r2SCAN+rVV10 gives the (001) CdSnSb2 surface (P21/c) a surface energy σ of 0.4 J/m^2.
DFT-r2SCAN predicts that NaSrNbVO6 (I4122) has a ΔH_f of -2.9 eV per atom.
DFT-r2SCAN gives FeCuGa (Cmcm) a maximum magnetic moment on an individual atom of 2.82 μB, a magnetization of 0.00 T, an absolute DOS spin polarization at E_F of 0.00 % and an energy by which FM order is favored over the best competing order of -66 meV per magnetic atom.
DFT-r2SCAN predicts that Li2NiMo3N6 (P6322) has a calculated density of 6.63 g/cm³, an E_compound − E_competing phases of 64 meV per atom, a cohesive energy E_c of 5.04 eV per atom and a D(E_F) of 0.36 per eV per atom.
DFT-r2SCAN predicts that B2 PdCu (Pm-3m) has a modulus of rigidity of 50 GPa and an elastic modulus (E) of 137 GPa.
DFT-r2SCAN gives the (10-2) MnFeB surface (C2/m) a surface energy σ of 2.5 J/m^2.
DFT-r2SCAN predicts that the (001) Zr4PtGa3 surface (Amm2) has a surface energy σ of 1.5 J/m^2.
r2SCAN+U+rVV10 gives CuCrF7 (C2/m) a calculated bandgap of 0.6 eV.
PBEsol+DMFT at 600 K with a fixed double counting, paramagnetic predicts that FeN (P42/mnm) (double counting: fixed, bands: pbesol, kelvin: 600) has a DMFT bandgap E_g in the PM phase of 0.0 eV, a DMFT long-time local moment along one axis in the paramagnetic state, maximum over sites of 1.66 μB and a max. local √⟨m_z²⟩ (DMFT) of 2.47 μB.
DFT-r2SCAN gives Ge3Si (P3m1) a calculated bandgap of 0.3 eV.
DFT-r2SCAN gives the (010) Cs4(CN)I3 surface (Cm) a surface energy σ of 0.1 J/m^2.
DFT-r2SCAN gives Y2Be2ZrO7 (P-421m) a V/N of 12 A^3/atom.
DFT-r2SCAN predicts that the (001) surface of W3Si4 (I4/mmm) has a surface energy σ of 2.6 J/m^2.
DFT-r2SCAN gives ScTi3N5 (Cmcm) a calculated density of 4.67 g/cm³, a cohesive energy E_c of 6.34 eV per atom and a D(E_F) of 0.033 per eV per atom.
r2SCAN+rVV10 predicts that Y2NbS5 (P1) has an E_compound − E_competing phases of 49 meV per atom and a D(E_F) of 0.09 per eV per atom.
DFT-r2SCAN gives Mg3NbO5 (C2/m) a magnetic moment per atom of 0.0 μB per atom.